Q: What does r2SCAN+rVV10 give for AuBa₇O₂Sb₂ (space group I4/mmm)?
A: The 5d-projected local density of states at the Fermi level per eV per barium atom is 0.15, the 5d-projected local density of states at the Fermi level per eV per gold atom is 0.013, the 5s-projected local density of states at the Fermi level per eV per antimony atom is 0.001, the 5p-projected local density of states at the Fermi level per eV per antimony atom is 0.016 and the 2p-projected local density of states at the Fermi level per eV per oxygen atom is 0.001.

Task: estimate the r²SCAN result for intermetallic Ca₂PtAu₃Ga₄ (space group P4̄m2).
Answer: absorptive part of the interband relative permittivity at 0.5 eV 86, absorptive part of the interband relative permittivity at 0.75 eV 69, absorptive part of the interband relative permittivity at 1 eV 46, absorptive part of the interband relative permittivity at 1.25 eV 26, absorptive part of the interband relative permittivity at 1.5 eV 20 and absorptive part of the interband relative permittivity at 2 eV 14

Task: estimate the HSE06 result for cobalt iron rhodium oxide (CoFeRhO₄) (space group P4₁22).
Answer: calculated Eg^dir 2.61 eV

Q: What does r2SCAN+U give for NiO₃Si (space group C2/c)?
A: The B/G is 2.07, the speed of sound (longitudinal) is 7.03 km/s, the speed of sound (transverse waves) is 3.81 km/s, the average sound speed v_avg is 4.26 km/s, the θ_Debye is 574 K and the lower limit of lattice thermal conductivity is 1.7 W m⁻¹ K⁻¹.

Task: estimate the r2SCAN+rVV10 result for C₁₂H₁₄CaN₈ (space group P2₁/c).
Answer: elastic modulus c46 0.8 GPa

Q: What does r²SCAN give for AlO₂SY (space group P4mm)?
A: The bulk modulus B0 is 129 GPa.

Task: estimate the r²SCAN result for intermetallic Ti₃MoPt (space group Cmcm).
Answer: heat of formation -0.6 eV per atom

Q: What does r²SCAN give for intermetallic TiCo₂Al₃ (space group P4/mmm)?
A: The bulk modulus B0 is 148 GPa.

Task: estimate the r2SCAN+U result for FeO₄P (space group Pna2₁).
Answer: m*h,a 4.0 m₀, hole mass parallel to the c-axis 7.1 m₀ and hole mass along the b-axis 7.7 m₀

Q: What does r²SCAN give for cesium sodium silver fluoride (Cs₃Na₂AgF₉) (space group P3̄m1)?
A: The μ_Ag is 0.53 μB.

Task: estimate the r²SCAN result for Ba2PaPuO6 (space group P21/c).
Answer: m*_DOS (electrons) 15 m₀, CB effective density of states at 300 K 1.5e+21 cm^-3, energy difference from the first conduction band to the next with the same spin 0.00 eV, E_CBM(opposite spin) − E_CBM 0.03 eV, effective hole mass for density of states calculations 26 m₀ and valence-band effective DOS at 300 K 3.3e+21 cm^-3

Task: estimate the r²SCAN result for intermetallic MnZn₆Ga (space group Amm2).
Answer: heat of formation 0.0 eV per atom